According to PBEsol+DMFT, CoIr5La2Rh4 [No. 71] has a maximum long-time d-shell magnetic moment in the paramagnetic phase of 0.891 Bohr magnetons, a largest instantaneous d-electron local moment of 1.656 Bohr magnetons and a quasiparticle mass renormalization of 1.344.
According to r2SCAN meta-GGA, the neutral Al vacancy in AlCrF6 [No. 148] (32-atom host supercell, chemical potentials taken from the elemental phases) (remark: doubtful) has a formation energy E_f of 12.9 eV.
At the DFT (PBEsol) level, the (100) surface of TaZn8 [I4/mmm] (4.1 Å film) shows a work function of 4.3 eV.
According to r2SCAN meta-GGA, Pd2Sb2Sr(100) [No. 129] (9.3 Å thick layer) has a surface energy of 0.7 J m-2.